DFT results

We ran DFT (r2SCAN) on Cd4GaP7 (cadmium gallium phosphide) (space group P1) (middle pair) and found that its pair association energy (negative favors association) is -0.219 eV.